Computed values

Within transition-state theory on RPBE//r2SCAN+rVV10, the reaction O-H* + O-BCl2* → (O)2BCl* + HCl (later ligand exchange; following O-H* + BCl3 → O-BCl2* + HCl; the grafted B is bonded to one O and one OH of the surface) on OH-covered a-SiO2 with 4.1 OH nm⁻² (surface supercell of 1.45 nm²) (remark: r2SCAN+rVV10 missed its lab check on barriers; one patch of a glass that a learned potential made) is found to have a log10(k/s⁻¹) at 100 °C of 5.9, a log10(k/s⁻¹) at 200 °C of 7.4, a log10(k/s⁻¹) at 300 °C of 8.4 and a log10(k/s⁻¹) at 400 °C of 9.1.
Within transition-state theory on rev-vdW-DF2//r2SCAN+rVV10, the reaction Si3H8(g) → SiH(SiH3)2* + H* (dissociative adsorption) at two neighbouring rebonded atoms at a step's foot (bare Si and bare Si) on clean Si(001)-2×1 with rebonded SB steps (4.73 nm² cell) (remark: r2SCAN+rVV10 missed its lab check on barriers; other bonds change too; the steps were kept buckled, though a level form with spins is lower in some methods) is found to have a log10 of the rate coefficient in s⁻¹ for crossing the barrier out of the adsorbed state at 1000 °C of 12.2.
Within transition-state theory on ωB97M-V//r2SCAN+rVV10 with a CCSD(T) cluster correction, the reaction H* + H* → H2(g) (recombinative desorption) at the two atoms of one dimer (Si-H and Ge-H) on otherwise Cl-covered Si(001)-2×1 (2.36 nm² cell) (remark: r2SCAN+rVV10 missed its lab check on barriers; a higher saddle may lie on the way; other bonds change too; the surface rearranged as it relaxed) is found to have a log10(k/s⁻¹) at 400 °C of -4.8, a log10(k/s⁻¹) at 600 °C of -0.6, a log10(k/s⁻¹) at 800 °C of 2.1 and a log10(k/s⁻¹) at 1000 °C of 3.9.
The reaction N-SiH2(NHtBu)* + NH3 → N-SiH2(NH2)* + tBuNH2 (co-reactant's ligand exchange; following N-H* + SiH2(NHtBu)2 → N-SiH2(NHtBu)* + tBuNH2; the grafted Si is bonded to one NH of the surface) on β-Si3N4(0001), surface coverage 6.0 NH2 nm⁻² and 6.0 NH nm⁻² (surface supercell of 1.50 nm²) was studied in transition-state theory on rev-vdW-DF2//r2SCAN+rVV10 (remark: r2SCAN+rVV10 missed its lab check on barriers), where its log10 of the rate coefficient in s⁻¹ for crossing the barrier out of the adsorbed state at 300 °C equals -0.1 and its log10 of the rate coefficient in s⁻¹ for crossing the barrier out of the adsorbed state at 400 °C equals 1.6.